{"compound": "AlK₂H₅", "space_group": "P4/mmm", "system": "neutral copper in an interstitial position (Cuᵢ), 32-atom supercell", "method": "PBEsol+D3(BJ)", "remark": "doubtful: the moment doesn't fit the electron count, so bands are partly filled on this k-mesh", "M_tot per cell [μB]": 0.866, "largest single-site spin moment (m_max) [μB]": 0.109}
{"compound": "GaInTi₂", "space_group": "P4/mmm", "system": "neutral oxygen in an interstitial position (Oᵢ), 32 atoms per supercell, pure elements as reference", "method": "r²SCAN", "energy of formation [eV]": -3.1}
{"compound": "NbTa₄Ti₃C₄", "space_group": "P3m1", "system": "neutral niobium monovacancy (V_Nb), 48 atoms per supercell, pure elements as reference", "method": "HSE06", "remark": "doubtful: it includes the strain energy of another functional's geometry", "energy of formation [eV]": 5.6}
{"compound": "CrNbC₂", "space_group": "P4/mmm", "method": "MACE-MPA-0 (machine-learned potential)", "mean atomic volume [A^3/atom]": 10}